Simulation summary

SevenNet-0 (machine-learned potential) predicts that SrPb3O4 (Pm-3m) has a formation energy per atom of -1.43 eV atom⁻¹.